Calculated properties

Q: What does r2SCAN+rVV10 give for a (011̄2) slab of zinc indium aluminum selenide (Zn₃InAlSe₆) (R3, #146)?
A: The surface energy σ is 0.56 J/m^2.

Task: estimate the r²SCAN result for the (012) surface of Ag3Sb (Pmmn).
Answer: surface energy σ 0.56 J/m^2

Q: What does r2SCAN+U give for a BeGeN₂(111) slab (I4̄2d, #122) (remark: may be polar)?
A: The surface energy σ is 2.88 J/m^2.

Q: What does r²SCAN give for a MgAl₂GeN₄(120) slab (Pmn2₁, #31)?
A: The surface energy σ is 2.14 J/m^2.